{"formula": "TiNbSi4", "sg": "Amm2, orthorhombic", "xc": "PET-OMAD-S (machine-learned potential)", "K_0 [GPa]": 144}
{"formula": "AlAs (110)", "case": "18.1 Å slab", "xc": "HSE06@PBE", "valence band maximum below the vacuum level [eV]": 5.74, "experimental value": "AlAs (F-43m): ionisation energy = 6 eV"}